Simulation summary

formula & symmetry & case & method & volume [Å³/atom] \\
\hline
Ba2TlNbO6 & Fm-3m & - & SevenNet-l3i5 (machine-learned potential) & 15.7 \\
CaInO2Br & C2/m & - & MACE-MPA-0 (machine-learned potential) & 19.7 \\
VClBr3 & Pmn21 & at a pressure of 1 GPa & HSE06+D3(BJ) & 29.1 \\
TaZn2Sb & I-4m2 & - & MACE-MPA-0 (machine-learned potential) & 16.9 \\
LaPdGe2Si & I4mm & - & PET-MAD-S 1.6 (machine-learned potential) & 19.3 \\
HfRhNiCu & Pmmm & (001) biaxial strain, ε = -0.8% & WC & 13.5 \\
CsInO2 & R-3m & - & PBEsol+D3 & 16.5 \\
BiAsSe3 & R3m & at a pressure of 3 GPa & HSE06+D3(BJ) & 23.0 \\